Simulation summary

[HSE06 hybrid DFT] corundum (aluminum(III) oxide), Ge_Al-La_Al, charge +2, spin 1/2, about C1 symmetry, nucleus: Al with 6 O at 1.78 to 2.24 Å, 2.24 Å from the atom with the most spin (remark: the isotropic part lacks core polarization): a_iso(²⁷Al) = -20.1 MHz, ²⁷Al anisotropic hyperfine constant b (A∥ = a + 2b) = -0.35 MHz